According to r2SCAN meta-GGA, MgRhPtIn (F-43m) has a CIE L* of 74, a CIE 1976 a* coordinate of 8, a CIELAB b* of 2 and a metric chroma C*ab of 8.

At the r2SCAN meta-GGA level, Y3Cu5 (Cmcm, #63) shows a CIE L* of 83, a CIE 1976 a* coordinate of 2, a CIELAB b* of 16 and a metric chroma C*ab of 16.